DFT results

Task: estimate the rMS-RPBEl result for the (110) surface of CaYAuAg (F-43m) (10.1 Å film).
Answer: DOS near E_F (about ±0.2 eV) 0.774 states/eV per atom

Task: estimate the HISS result for the (101) surface of Zr4In2N (I41/amd) (8.7 Å film).
Answer: DOS near E_F (about ±0.2 eV) 0.612 states/eV per atom

Task: estimate the GGA-PBEsol result for the tetragonal ordered Mg0.2Cd0.4Hg0.4Se(1 0 0) surface (I-4m2) (6.5 Å thick film).
Answer: ionization potential 5.4 eV

Task: estimate the DFT-LDA result for monoclinic ordered Zn0.9375Cd0.0625S0.625Te0.375 (Cm) (near pair) (remark: doubtful: it includes the strain energy of another functional's geometry).
Answer: binding energy E_b of the defect pair (negative for attraction) -0.015 eV

Task: estimate the HSE result for the (110) surface of BaVS3 (C2221) (11.4 Å film).
Answer: total magnetic moment per atom 0.2 μB/atom

Task: estimate the WC result for the cubic Cr1 Mo1(0 0 1) surface (Fd-3m) (12.0 Å thick film) (remark: doubtful: it includes the strain energy of another functional's geometry).
Answer: surface energy 3.5 J/m^2

Q: What does HISS give for the tetragonal Ce1 Co1 Ge1 H1(1 0 1) surface (P4/nmm) (10.4 Å thick film) (remark: doubtful: it includes the strain energy of another functional's geometry)?
A: The surface energy is 1.6 J/m^2.

Task: estimate the GGA-PBEsol result for the L10 PtHg(1 1 0) surface (16.8 Å thick film).
Answer: E_vac − E_F 4.8 eV

Q: What does MS-B86bl give for a (010) slab of Ru1 Ta5 (~14 Å thick ({110} of the parent cubic lattice), outermost Ta replaced by Hf)?
A: The E_vac − E_F is 4.4 eV.

Q: What does r2SCAN+SOC give for the orthorhombic B3 C2 Gd2(0 1 0) surface (Cmmm) (6.8 Å thick film)?
A: The total magnetic moment per atom is 2.0 μB/atom.

Task: estimate the PET-OMat-S+D3(BJ) (machine-learned potential) result for a Bi substitutional on Te in rhombohedral beryllium telluride (R-3m) (1 of 26 replaced).
Answer: ΔE_sub 1.8 eV

Task: estimate the HISS result for neutral O at an interstitial site in orthorhombic titanium monosilicide (Cmcm) (calculated in a cell of 24 atoms).
Answer: DOS near E_F (about ±0.4 eV) 0.334 states/eV per atom

Task: estimate the r²SCAN result for the (101) surface of NbPt3Al2 (P4/mmm) (10.9 Å film).
Answer: E_vac − E_F 4.5 eV

Q: What does r2SCAN+SOC give for a neutral Zn monovacancy (site 1 of 3) in orthorhombic Cu3 Pt2 Zn3 (Pmmm) (calculated in a cell of 32 atoms)?
A: The DOS near E_F (about ±0.4 eV) is 0.263 states/eV per atom.

Q: What does WC give for a Mn substitutional on Zn in stannite-type CZGSe (1 of 4 replaced)?
A: The M_tot per cell is 4.926 Bohr magnetons and the maximum spin magnetic moment on a single atom is 4.481 Bohr magnetons.

Q: What does HSE give for the cubic Al1 Ir1 Pd1 Zr1(1 1 0) surface (F-43m) (6.7 Å thick film)?
A: The calculated energy band gap is 0.0 eV.

Q: What does r²SCAN give for a Cu substitutional on Cr in cubic Cr1 Mn4 W1 (F-43m) (1 of 4 replaced) (remark: doubtful: the cell isn't fully relaxed)?
A: The DOS near E_F (about ±0.4 eV) is 1.077 states/eV per atom, the near-E_F spin polarization is 48.47 %, the M_tot per cell is 26.66 Bohr magnetons and the maximum spin magnetic moment on a single atom is 2.574 Bohr magnetons.

Task: estimate the SCAN+rVV10 result for Al2InGaTeSe3 (Pm) (remark: doubtful: it includes the strain energy of another functional's geometry).
Answer: ΔH_mix relative to In3GaTeSe3 (R3m) and Al3GaTeSe3 (R3m) -13.70 meV atom⁻¹

Task: estimate the EAM (force field) result for monoclinic Cu3 Ni7 (C2/m).
Answer: lowest ω_opt(Γ) (< 0 if imaginary) 110.9 cm-1

Q: What does BEEF-vdW give for rhombohedral ordered Hg0.25Zn0.75S0.75Se0.25 (R3m)?
A: The calculated minimum direct band gap is 0.854 eV.

Q: What does r2SCAN+SOC give for the (11-20) surface of YScPd4Sn2 (R-3m) (11.6 Å film)?
A: The E_vac − E_F is 3.7 eV.

Q: What does r²SCAN give for a Bi substitutional on Sr in hexagonal Fe1 N3 Sr3 (P63/m) (1 of 12 replaced)?
A: The a is 7.580 Å, the c-axis length is 5.384 Å, the mean dopant–neighbour distance over the 5 closest atoms is 3.040 Å and the change in average atomic volume is 0.378 %.

Q: What does MACE-MPA-0 (machine-learned potential) give for the cubic plutonium antimonide(0 0 1) surface (Fm-3m) (12.3 Å thick film)?
A: The surface energy is 0.6 J/m^2.

Q: What does r²SCAN give for monoclinic ordered Cd0.6Zn0.4Se0.2Te0.5S0.3 (Pm) (remark: doubtful: it includes the strain energy of another functional's geometry)?
A: The ΔH_mix relative to Cd3Zn2SeTe4 (R3m) and Cd3Zn2SeS4 (R3m) is 33.45 meV atom⁻¹.

Q: What does r2SCAN+D3(BJ) give for a Zn substitutional on Al in rhombohedral Al1 B2 Lu1 O6 (R-3) (1 of 4 replaced)?
A: The M_tot per cell is 1 Bohr magnetons and the maximum spin magnetic moment on a single atom is 0.119 Bohr magnetons.

Task: estimate the r²SCAN result for a Mg substitutional on In (site 1 of 2) in orthorhombic ordered In0.75Al0.25As (Amm2) (1 of 12 replaced).
Answer: calculated max. energy gap near E_F 0.700 eV and calculated E_LUMO − E_HOMO 0.000 eV

Task: estimate the GGA-PBEsol result for a Mn substitutional on Ru (5-fold site) in orthorhombic La1 Ru2 Sb2 (Cmme) (1 of 12 replaced).
Answer: DOS near E_F (about ±0.4 eV) 0.672 states/eV per atom, near-E_F spin polarization -9.42 %, M_tot per cell 2.72 Bohr magnetons and maximum spin magnetic moment on a single atom 2.624 Bohr magnetons

Task: estimate the HISS+SOC result for monoclinic Ba4 I4 Te1 (C2/m).
Answer: calculated energy band gap 0.0 eV

Q: What does r²SCAN give for baddeleyite-type titania (P21/c)?
A: The a is 4.804 Å, the b-axis lattice constant is 4.867 Å and the c-axis length is 5.040 Å.

Task: estimate the HSE result for the (100) surface of IrGeSe (P21) (11.2 Å film).
Answer: CBM depth below vacuum 4.9 eV

Q: What does HSE give for rhombohedral C1 S4 Sc8 (R-3m)?
A: The bulk modulus K is 89 GPa.

Q: What does optPBE-vdW give for RbScHgBr6 (P312) (remark: doubtful: it includes the strain energy of another functional's geometry)?
A: The ΔE_f is -1.6 eV per atom.